DFT results

formula  symmetry  functional  average of the 8 shortest interatomic distances from the Ir site [Å]
MoCo2IrSi5  Cm  r²SCAN  2.465